First-principles data

Within PBEsol, a (11-20)-oriented film of ZnMgSe2 (about 8 Å thick, with O for the outermost Se) is found to have a mean NN distance of 2.171 Å, a vertical distance between the top and bottom atoms of 6.164 Å and a shortest interatomic distance between a substituted site and the remainder of the film of 1.883 Å.
The (11-20) face of rhombohedral GaInPAs (space group R3m, rhombohedral) (4.1 Å film) was studied in PBE, where its mean NN distance equals 2.409 Å, its vertical distance between the film's topmost and bottommost nuclei equals 2.584 Å and its shortest nearest-neighbor distance equals 2.348 Å.
The (0001) face of hexagonal close-packed lead (11.7 Å film) was studied in PBE, where its mean NN distance equals 3.448 Å, its vertical distance between the film's topmost and bottommost nuclei equals 8.723 Å and its shortest nearest-neighbor distance equals 3.448 Å.
Within PBE, the (100) face of orthorhombic TiHfC (space group Cmmm, orthorhombic) (3.5 Å film) is found to have a mean NN distance of 2.163 Å, a vertical distance between the film's topmost and bottommost nuclei of 2.622 Å and a shortest nearest-neighbor distance of 2.091 Å.
Within PBEsol, the (110) surface of MnAu2Al (space group Fm-3m) (6.7 Å film) is found to have a mean NN distance of 2.714 Å, a vertical distance between the film's topmost and bottommost nuclei of 4.683 Å and a shortest nearest-neighbor distance of 2.704 Å.
A (10-10)-oriented film of cadmium oxide (CdO) (about 12 Å thick, with Ni for the outermost Cd) was studied in LDA, where its mean NN distance equals 2.021 Å, its vertical distance between the top and bottom atoms equals 9.438 Å and its shortest interatomic distance between a substituted site and the remainder of the film equals 1.792 Å.
Within PBE, the (11-20) face of trigonal Ga3AsSb2 (space group P3m1, trigonal) (4.3 Å film) is found to have a mean NN distance of 2.548 Å, a vertical distance between the film's topmost and bottommost nuclei of 2.901 Å and a shortest nearest-neighbor distance of 2.449 Å.
Within PBE, the (10-10) surface of InGa5P3As3 (space group P31m) (6.0 Å film) is found to have a mean NN distance of 2.400 Å, a vertical distance between the film's topmost and bottommost nuclei of 4.826 Å and a shortest nearest-neighbor distance of 2.335 Å.
Within PBEsol, the (110) face of rock-salt lanthanum phosphide (12.7 Å film) is found to have a mean NN distance of 2.881 Å, a vertical distance between the film's topmost and bottommost nuclei of 10.33 Å and a shortest nearest-neighbor distance of 2.837 Å.
Within PBE, the (100) face of monoclinic Co2GeSi (space group P2_1, monoclinic) (13.6 Å film) is found to have a mean NN distance of 2.341 Å, a vertical distance between the film's topmost and bottommost nuclei of 12.34 Å and a shortest nearest-neighbor distance of 2.286 Å.
The (11-20) surface of NiAs-type ZrTe (space group P63/mmc) (7.5 Å film) was studied in PBE, where its mean NN distance equals 2.833 Å, its vertical distance between the film's topmost and bottommost nuclei equals 6.195 Å and its shortest nearest-neighbor distance equals 2.757 Å.
The (100) face of tetragonal NiCoHfSi2 (space group I-4m2, tetragonal) (7.4 Å film) was studied in PBEsol, where its mean NN distance equals 2.298 Å, its vertical distance between the film's topmost and bottommost nuclei equals 5.943 Å and its shortest nearest-neighbor distance equals 2.181 Å.
Within PBE+D3(BJ), a two-dimensional crystal of rhombohedral Mo2Ta2O11 (space group R-3m, rhombohedral) (2 layers) is found to have a mean NN distance of 1.814 Å, a vertical distance between the top and bottom atoms of 17.66 Å and a mean interlayer d-spacing of 8.460 Å.
Within PBE, the (100) face of orthorhombic Ni2GeSi (space group Pmn2_1, orthorhombic) (8.5 Å film) is found to have a mean NN distance of 2.295 Å, a vertical distance between the film's topmost and bottommost nuclei of 6.891 Å and a shortest nearest-neighbor distance of 2.244 Å.
Within PBE, the (100) face of tetragonal Ir2LaAs2 (space group P4/nmm, tetragonal) (8.7 Å film) is found to have a mean NN distance of 2.592 Å, a vertical distance between the film's topmost and bottommost nuclei of 7.045 Å and a shortest nearest-neighbor distance of 2.434 Å.
Within PBEsol, the (11-20) face of trigonal Si2CGe (space group P3m1, trigonal) (5.1 Å film) is found to have a mean NN distance of 2.061 Å, a vertical distance between the film's topmost and bottommost nuclei of 4.611 Å and a shortest nearest-neighbor distance of 1.793 Å.